individual Os atom on an uncovered AlN(10-10) substrate; r2SCAN+rVV10 (remark: this method missed its lab check on metal adatoms; functionals disagree on its spin); adsorption energy from the free atom (negative if bound) -3.486 eV
MoN (Pnma, No. 62), O_i migration, in its stable configuration O displaces N and occupies its site, along [010], where diffusion is fastest, H2O and H2 partial pressures of 1 bar each, dilute limit assumed, compound formation neglected; RPBE + harmonic transition-state theory on rescaled r2SCAN geometries and vibrations (remark: not checked against measurements; the defect's cell may have distorted, which slightly raises its energy; the lowest interstitial has a host atom off its site, which may take a high barrier to reach; in the undisturbed crystal it would dissolve less, bind to vacancies much more strongly and perhaps move faster; the small cell strains the saddle, raising its energy; one saddle of the network is mostly a move of host atoms, with an assumed prefactor; one hop wasn't confirmed by a DFT saddle, so a barrier may be higher; a lower path may have been missed; reaching this path from the most stable site may cost more); log10 of the permeability in atoms/(m s) (100 °C) -59.2; log10 of the permeability in atoms/(m s) (400 °C) -24.0; log10 of the permeability in atoms/(m s) (800 °C) -7.5
wurtzite GaN, defect pair of Ca on the Ga site and Mn on the Ga site, charge 0, spin 3/2, about Cs symmetry, nucleus: Ga with 4 N at 1.89 to 2.03 Å, 3.3 Å from the atom with the most spin, mean of 2 alike; HSE06 hybrid DFT (remark: the isotropic part lacks core polarization); isotropic ⁶⁹Ga hyperfine coupling a 24.3 MHz; axial ⁶⁹Ga hyperfine coupling b (A∥ = a + 2b) 1.40 MHz
2×1-reconstructed Ge(100) with OH and H sharing each dimer and no alternation of the OH side along the row, reaction O-H* + ZnEt2 → O-ZnEt* + C2H6 (first ligand exchange), in-plane supercell area 1.28 nm²; RPBE//r2SCAN+rVV10 (remark: not checked against measurements); adsorption energy before reaction (negative if bound) 0.43 eV; reaction energy (from the separated reactants to the separated products) -0.84 eV; reaction energy (from the separated reactants to the adsorbed products, before desorption) -0.67 eV; desorption energy of the gaseous product -0.17 eV
gaseous CFClI, name: chlorofluoroiodomethyl radical; binary-encounter-Bethe (BEB) theory on G0W0 levels//ωB97X-D3(BJ) (remark: not checked against measurements); total electron-impact ionization cross section at 70 eV 11.1 Å²; total electron-impact ionization cross section at 100 eV 10.7 Å²; total electron-impact ionization cross section at 200 eV 8.44 Å²; total electron-impact ionization cross section at 500 eV 4.93 Å²; total electron-impact ionization cross section at 1000 eV 2.99 Å²
sapphire (Al2O3), defect pair of Mg on the Al site and Zn on the Al site, global-minimum configuration found for each charge state; DD-r2SCAN (remark: the supercell may bias an open shell's anisotropy; not checked against measurements); slope of the formation energy with tensile biaxial strain in the (001) plane (charge 0) -275 meV/%; slope of the formation energy with tensile strain under uniaxial stress along [100] (charge 0, minimum over orientations) -120 meV/%; slope of the formation energy with tensile strain under uniaxial stress along [100] (charge 0, maximum over orientations) -54 meV/%
wurtzite InN (P6_3mc, No. 186), vanadium on the In site, defects of charge +2 at 1×10²⁰ cm⁻³, no scattering by free electrons or holes, mean over crystal directions; PBEsol (partly with r2SCAN force constants) + T-matrix and Boltzmann transport (remark: the same calculation in r2SCAN missed its lab check on dopants that give free carriers; the defect's scattering is probably a little low; the change in the bonds probably reaches beyond the atoms calculated; from a small supercell, whose images affect the defect strongly; the host's gap nearly or wholly closes in this functional); lattice thermal conductivity at 300 K (free paths limited by boundaries to 20 nm) 8.83 W/(m K); lattice thermal conductivity at 300 K (free paths limited by boundaries to 100 nm) 18.3 W/(m K); lattice thermal conductivity at 300 K (free paths limited by boundaries to 1000 nm) 34.5 W/(m K)
IrSi (Pnma, No. 62), La diffusing by the vacancy mechanism, at a Si lattice site with a paired Si vacancy, cell axes ordered b < a < c, rich limits bounded by the pure elements or by spontaneously forming vacancies, no competing compounds included; optB86b-vdW on r2SCAN geometries (remark: the same calculation in r2SCAN missed its lab check; may not be converged with the cell's size; an upper bound; diffusion in real samples may be far faster); activation energy of diffusion with equilibrium vacancies (Ir-rich) 1.82 eV; activation energy of diffusion with equilibrium vacancies (Si-rich) 3.11 eV
interfacial Au in the Cu(111)/N-TaN(0001) coincidence interface (N-terminated TaN, WC structure type), substituting for Cu 2.9 Å from the interface plane, one solute atom per 0.66 nm², matched at 4:3 surface cells, rotated by 30°, TaN strained by -0.6% and -0.6%; r2SCAN meta-GGA (remark: not checked against measurements; an idealized interface, with no sites tried inside the TaN); segregation energy from a substitutional site in bulk Cu (negative if bound) 0.07 eV
decomposition of adsorbed CH3CH(CH)NCHCNC(CH3)CH3 to adsorbed CH3C(CH3)NCCHN and adsorbed CH3CHCH on Co/Si-terminated CoSi2(110); rev-vdW-DF2 (remark: not checked against measurements); reaction energy (each species adsorbed separately) -0.40 eV
*MoCl4 → *MoCl3 + *Cl on Mo5Si3(110) (Si-terminated); rev-vdW-DF2 (remark: the path may not begin at the reactant's pose; it probably has a faster way to split); Mo-Cl distance in the transition state (breaking bond) 2.82 Å; magnitude of the transition state's imaginary frequency (rigid slab) 74 cm-1; net Bader charge on the adsorbate in the transition state -1.39 e; zero-point correction to the forward barrier -0.01 eV
the reaction Ti(CH3)2Cp2* → Ti(CH3)Cp2* + CH3* on Si-terminated C54-TiSi2(111) precovered with 8.8 Cl per nm², 1.82 nm² cell; optB88-vdW//rev-vdW-DF2 (remark: the same calculation in rev-vdW-DF2 missed its lab check on clean surfaces' barriers; the barrier may be far too high, as the path may not begin at the reactant's lowest pose; the surface itself rearranges; counts from the reactant's rearranged layer; the top may be too high, as its layer is in a higher form than the reactant's; may include a further rebuilding of the surface; any barrier to entering the layer is left out; no saddle, and the path may rise further); energy of the proposed path's top relative to the gas-phase reactant -0.15 eV